DFT results

## Sr2TiRuO6 (P4/mmm, tetragonal), -3% strain applied along the [100] axis
DFT (PBE) results
density of states within about 0.2 eV of the Fermi energy: 0.409 states/eV per atom
E_strain: 8.573 meV per atom
σ (uniaxial, tension positive): -7.135 GPa

## MoReS2Se2 (R3m, rhombohedral)
LAK results
density of states within about 0.2 eV of the Fermi energy: 0.467 states/eV per atom

## Sr2Tl2NP (Pmmm, orthorhombic)
DFT (PBEsol) results
density of states within about 0.2 eV of the Fermi energy: 0.496 states/eV per atom

## potassium tetrafluoroargentate(II) (I4/mmm, tetragonal), (110) biaxial strain, ε = +1.5%
DFT (PBE) results
density of states within about 0.2 eV of the Fermi energy: 0.359 states/eV per atom